Simulation summary

formula, space group, system, method, effective mass of electrons [m0]
HfMoO5, Pmn21, +1.2% uniaxial strain along [010], DFT-PBE, 1.18